First-principles data

crystal; space group; system; functional; result
Ba₃MoO₆; P1, no. 1; -; r²SCAN; net magnetic moment 0.00 μB per atom
Co₃PdPt₂; P6₃/mcm, no. 193; -; r²SCAN; "shear modulus 74 GPa; Young's modulus 196 GPa"
Pd₅ZnI; P4/mmm, no. 123; face: (0 0 1); a learned potential, on slabs that it relaxed and DFT didn't; "mean surface energy of the equilibrium shape, from slabs that a learned potential relaxed and DFT didn't 1.11 J/m²; share of the equilibrium shape on its main form of face, from slabs that a learned potential relaxed and DFT didn't 34 %; flatness of the equilibrium shape, from slabs that a learned potential relaxed and DFT didn't 1.6; elongation of the equilibrium shape, from slabs that a learned potential relaxed and DFT didn't 1; sphericity of the equilibrium shape, from slabs that a learned potential relaxed and DFT didn't 0.91; share of the equilibrium shape on {001}, from slabs that a learned potential relaxed and DFT didn't 34 %"
Y2Ge2Te5; P-3m1; -; r2SCAN+D4; "density 5.68 g/cm³; energy above competing phases 96 meV/atom"